{"compound": "BiCaIO2 (110)", "space_group": "Cmcm", "system": "20.9 Å film", "method": "HSE12", "electron affinity [eV]": 1.97}
{"compound": "Cd2S2TeZn (100)", "space_group": "Imm2", "system": "4.1 Å film", "method": "DFT (PBEsol)", "electron affinity [eV]": 3.57}
{"compound": "GaInSe3", "space_group": "P2_1/m", "system": "isolated sheet, 2 layers", "method": "r2SCAN+D3(BJ)", "electron affinity [eV]": 4.57}
{"compound": "Ag2GeHgSe4 (100)", "space_group": "I-42m", "system": "14.7 Å film", "method": "optPBE-vdW", "electron affinity [eV]": 5.51}
{"compound": "AsTe2Tl (11-20)", "space_group": "R3m", "system": "10.4 Å film", "method": "BEEF-vdW", "electron affinity [eV]": 3.88}
{"compound": "ordered InP0.75As0.25 (11-20)", "space_group": "P3m1", "system": "8.4 Å film", "method": "HSE06 hybrid DFT", "electron affinity [eV]": 3.67}
{"compound": "AuOP2Y2 (110)", "space_group": "C2/m", "system": "11.5 Å film", "method": "HSE06 hybrid DFT", "electron affinity [eV]": 2.82}
{"compound": "N3WY (010)", "space_group": "Pmc2_1", "system": "5.9 Å film", "method": "HISS", "electron affinity [eV]": 3.52}
{"compound": "ordered Mg0.5Zn0.5O (100)", "space_group": "Pna2_1", "system": "8.5 Å film", "method": "HSE06 hybrid DFT", "electron affinity [eV]": 2.94}
{"compound": "SnTeS4", "system": "neutral Te-on-S antisite (next to 1 Sn and 2 Te) in a sheet, 36-atom cell", "method": "DFT (PBEsol)", "remark": "doubtful", "electron affinity [eV]": 5.21}
{"compound": "F3Li2Rb (100)", "space_group": "Immm", "system": "9.6 Å film", "method": "DFT-LDA", "electron affinity [eV]": 1.28}
{"compound": "InSbSeTe2", "space_group": "R3m", "system": "isolated sheet, 2 layers", "method": "PBE0@PBE", "remark": "doubtful", "electron affinity [eV]": 3.83}